Calculated properties

| Crystal | Symmetry | System | Theory | Remark | Result |
|---|---|---|---|---|---|
| orthorhombic Fe4PtPd3 | Pmma, #51 | neutral vacant Fe site (VFe) (site 2 of 2), 32-atom cell, from the pure elements | MACE-MPA-0 (machine-learned potential) | - | formation energy 1.13 eV |
| rhombohedral InAl3P4 | R3m, #160 | substitutional Cd on the In site (CdIn), 1 in 4 | HSE06 | doubtful | theoretical widest gap near the Fermi level 1.537 eV; net spin moment of the cell 0.000 μB; largest spin moment on one atom 0.000 μB |